Calculated properties

Compound; Space group; System; observed; Functional; Remark; Result
CrPt9Cu2; P4/mmm; -; -; PBEsol; -; "average DOS within approximately ±0.4 eV of the Fermi level 1.025 states/eV per atom; spin polarization near the Fermi level 15.37 %; maximum local spin moment 2.330 μB"
NiTi; P31m; +1% uniaxial strain along [0001]; -; EAM (force field); doubtful; "E_strained − E_unstrained 0.954 meV per atom; uniaxial tensile stress (negative in compression) 2.135 GPa"
CuCN; P6mm; -; CuCN (phase not stated): formation enthalpy = 96.2 kJ/mol, or 0.332 eV/atom (298 K); r2SCAN+D3(BJ); doubtful: it relaxed to a cell whose proportions differ from the given one's by over 8%; formation energy 0.34 eV/atom
PtC; R-3m, No. 166; -; -; rev-vdW-DF2; -; formation energy 1.09 eV/atom